double perovskite TaLuBa2O6 was studied in HSE06, on the structure from r2SCAN, of the electrons alone, at long wavelengths, where its n_HSE06 equals 2.026 and its HSE06-calculated refractive-index anisotropy Δn equals 0.000.
chalcopyrite-type CuPN2 was studied in HSE06, on the structure from r2SCAN, of the electrons alone, at long wavelengths, where its n_HSE06 equals 2.331 and its HSE06-calculated refractive-index anisotropy Δn equals 0.017.
CaCu2S2 (space group P-3m1) was studied in HSE06, on the structure from HSE06, of the electrons alone, where its n_HSE06 equals 2.514 and its HSE06-calculated refractive-index anisotropy Δn equals 0.032.
HgB2S4 (space group I-4) was studied in HSE06, on the structure from r2SCAN+rVV10, of the electrons alone, at long wavelengths, where its n_HSE06 equals 2.568 and its HSE06-calculated refractive-index anisotropy Δn equals 0.143.
Within HSE06, on the structure from HSEsol, of the electrons alone, at long wavelengths, tetragonal GaAgS2 is found to have a n_HSE06 of 2.407 and a HSE06-calculated refractive-index anisotropy Δn of 0.049. As measured, it has a refractive index of 2.32 (chalcopyrite) and a size of the birefringence of 0.054 (ne < no).
I-WCu2S4 (space group No. 121) was studied in HSE06, on the structure from HSEsol, of the electrons alone, at long wavelengths, where its n_HSE06 equals 2.298 and its HSE06-calculated refractive-index anisotropy Δn equals 0.410.
CaSrNCl (space group No. 166) was studied in HSE06, on the structure from r2SCAN+rVV10, of the electrons alone, at long wavelengths, where its n_HSE06 equals 2.033 and its HSE06-calculated refractive-index anisotropy Δn equals 0.068.
CaMg5N4 (calcium magnesium nitride) (space group No. 164) was studied in HSE06, on the structure from r2SCAN, of the electrons alone, at long wavelengths, where its n_HSE06 equals 2.220 and its HSE06-calculated refractive-index anisotropy Δn equals 0.113.